DFT results

Calculations on a free-standing (110) slab of tetragonal (P42/nmc) HfO₂ with 2 cation layers (orientation given in the axes of a 3.6 × 3.6 × 5.2 Å cell, both faces clean, constrained to its original symmetry) with HSE06 on r²SCAN+rVV10 geometries (remark: not checked against measurements; keeps its phase only while its symmetry is held; the k-mesh can miss a band edge) yield an electron affinity (from the bulk band edge, mean of both faces) of 2.16 eV.
Calculations on a free-standing (001) film of 6 cation layers cut from monoclinic (P21/c) ZrO2 (with 1 × (O replaced by 2 F) on each face per 27 Å² cell) with one-shot HSE06 on r²SCAN+rVV10 orbitals and geometries (remark: not checked against measurements; the k-mesh can miss a band edge) yield an electron affinity (from the bulk band edge, mean of both faces) of 3.13 eV.
With HSE06 on r²SCAN+rVV10 geometries, we obtain for a free-standing TiO₂(110) thin film (rutile, P42/mnm, 4 cation layers) (2×1 surface unit cell, area 38 Å², NH₃ adsorbed on both sides, 1 on each) (remark: not checked against measurements; sensitive to the arrangement of H; the k-mesh can miss a band edge) an electron affinity (from the bulk band edge, mean of both faces) of 2.92 eV.
Calculations on a slab model of the monoclinic Hf₀.₅Zr₀.₅O₂ (010) surface (P21/c, free-standing, 6 cation layers) (Hf and Zr on alternating planes, each surface covered with 1 NH₃ per 27 Å² cell) with r²SCAN+rVV10 (remark: not checked against measurements; sensitive to the arrangement of H; the k-mesh can miss a band edge) yield an electron affinity (from the bulk band edge, face with the higher vacuum level) of 2.41 eV and an electron affinity (from the bulk band edge, face with the lower vacuum level) of 2.36 eV.